DFT results

| Formula | System | Method | Remark | E_seg relative to a substitutional site in bulk TiSi₂ (negative if bound) [eV] |
|---|---|---|---|---|
| Si-site W at the (131) twin boundary in the C54 phase of TiSi₂ | substituting on the most open Si site, one solute atom per 0.73 nm², with a the shortest axis and c the longest | DFT (r2SCAN) | not checked against measurements | -0.60 |
| Mn substituting for Ti at the coincidence interface of C54 TiSi2(001) with Ti-terminated TiN(111) | substituting on the most open Ti site, one solute atom per 1.38 nm², matched at 7:19 surface cells, rotated by 4.2°, TiN strained by -3.1% and -3.6%, with a the shortest axis and c the longest | DFT (r2SCAN) | not checked against measurements; an idealized interface, with no sites tried inside the TiN; the host has moments that may be an artifact; the interface was relaxed in a higher electronic state | -0.70 |
| tungsten substituted on a Si site at the CSL interface between C54-type TiSi₂(001) and bilayer graphene | substituting for Si 3.7 Å from the interface plane, one solute atom per 0.59 nm², matched at 1:4 surface cells, rotated by 0.1°, graphene strained by -2.8% and -3.4%, with a the shortest axis and c the longest | r2SCAN+rVV10 | not checked against measurements; an idealized interface, with no sites tried inside the graphene | -0.75 |
| Ru in place of Si at the coincidence-lattice heterointerface of C54 TiSi₂(001) and Si-terminated 3C-SiC(111) | substituting on the most compressed Si site, one solute atom per 0.59 nm², matched at 3:7 surface cells, rotated by 10.7°, SiC strained by 1.6% and 1%, with a the shortest axis and c the longest | DFT (r2SCAN) | not checked against measurements; an idealized interface, with no sites tried inside the SiC | -1.87 |